Computed values

[RPBE on rescaled r2SCAN geometries] Ag (silver) (space group Fm3̄m, cubic), freestanding 0.95-nm-thick (111)-oriented thin film, 4 atomic layers: electronic density of states at the Fermi energy, N(EF) = 0.302 states/(eV atom)